Simulation summary

C40 NbSi2 | r2SCAN meta-GGA | ΔHf: -0.54 eV atom⁻¹; vs lab value: formation enthalpy -138 kJ/mol (298 K)
Al2Ga8Be6Mg3N16 (P-3m1) | r2SCAN meta-GGA | ΔHf: -0.88 eV atom⁻¹